[r²SCAN+rVV10] Sc4SiN3 (10-10) surface (P63/mmc): E_vac − E_F = 2.83 eV
[r²SCAN] BaSi (Cmcm), (010) surface: E_vac − E_F = 1.52 eV
[r²SCAN+rVV10] intermetallic KCu2Au3 (11-20) surface (P6/mmm): E_vac − E_F = 4.13 eV
[r²SCAN] Ba2NiGe2 (Cmmm), (100) surface, no spin: E_vac − E_F = 1.80 eV
[r²SCAN+rVV10] K2Hf3Pd9As3P4 (20-1) surface (P21/m): E_vac − E_F = 3.87 eV
[r²SCAN] LiZr2TaC2O2 (R-3m), (0001) surface: E_vac − E_F = 1.21 eV
[r²SCAN] nickel zinc germanide (Ni2Zn2Ge) (P-3m1), (10-10) facet, no spin: E_vac − E_F = 4.62 eV
[PBEsol] Lu2Sc3O7 (C2/m), (31-1) surface: E_vac − E_F = 1.73 eV
[PBEsol] Sc3RuC4 (Immm), (001) surface: E_vac − E_F = 2.22 eV
[r²SCAN+rVV10] RuBi2 (Pnnm), (001) surface: E_vac − E_F = 4.27 eV
[r²SCAN+rVV10] Ba4SiN4 (110) surface (P-43n): E_vac − E_F = 2.28 eV
[r²SCAN] LiNiSn (Pmmn), (100) surface, no spin: E_vac − E_F = 3.63 eV
[r²SCAN] iridium aluminum silicide (Ir5Al4Si2) (P-3m1), (0001) facet: E_vac − E_F = 4.81 eV
[r²SCAN] Lu6MgPt7 (R-3), (11-20) surface: E_vac − E_F = 3.59 eV
[r²SCAN] W26C27 (P-6m2), (11-20) surface: E_vac − E_F = 5.08 eV
[r²SCAN+rVV10] intermetallic LiPdBi (10-12) surface (P63/mmc): E_vac − E_F = 4.13 eV
[r²SCAN] intermetallic TiNbAl2 (201) surface (Cmmm): E_vac − E_F = 4.09 eV
[r²SCAN] ZrFe2Si2 (I4/mmm), (116) surface: E_vac − E_F = 4.31 eV
[r²SCAN] niobium selenide (Nb2Se3) (P21/m), (10-1) facet: E_vac − E_F = 4.80 eV
[r²SCAN] tetragonal Mo5Si3 (I4/mcm), (110) surface: E_vac − E_F = 4.78 eV
[r²SCAN] K3Zr8O8N4 (P-3m1), (0001) surface: E_vac − E_F = 2.36 eV
[r²SCAN] Sc5Zr2Ta3Os10 (C2/m), (32-1) surface: E_vac − E_F = 4.40 eV
[r²SCAN] LaCu2Si (P63/mmc), (10-13) surface: E_vac − E_F = 3.48 eV
[r²SCAN] intermetallic SrPt3Al2 (20-21) surface (P6/mmm): E_vac − E_F = 3.72 eV
[r²SCAN] titanium chromium boride (TiCr2B4) (Immm), (001) facet: E_vac − E_F = 3.88 eV
[r²SCAN] intermetallic PrCuAl3 (110) surface (I4mm): E_vac − E_F = 3.93 eV
[r²SCAN] lithium platinum silicide (Li2PtSi3) (P63/mmc), (10-10) facet: E_vac − E_F = 3.98 eV
[r²SCAN] Ta2NbOs2 (I4/mmm), (105) surface: E_vac − E_F = 4.55 eV
[r²SCAN] manganese iron nitride (Mn2FeN3) (I4/mmm), (110) facet: E_vac − E_F = 3.79 eV
[r²SCAN] La2NiN (Cmcm), (101) surface, no spin: E_vac − E_F = 2.37 eV
[r²SCAN+rVV10] Y5Ag2Sb2 (Cmce), (100) surface: E_vac − E_F = 4.20 eV
[r²SCAN] LuRh2B2 (I4/mmm), (112) surface: E_vac − E_F = 4.23 eV